Simulation summary

Crystal, Symmetry, Functional, Remark, Energy of mixing from KAgSiO3 and KAgGeO3 in the C2/c structure [meV/atom]
K₂Ag₂SiGeO₆, "C2, #5", PBE+D3(BJ), doubtful: it includes the strain energy of another functional's geometry, 3.528